Task: estimate the a fit to the RPA's screening (on r2SCAN's bands) result for Be2PN3 (Cmc21).
Answer: inverse screening length μ 1.51 Å⁻¹

Task: estimate the r²SCAN result for the AgInS2O8(112) surface (C2/m).
Answer: surface energy σ 0.41 J/m²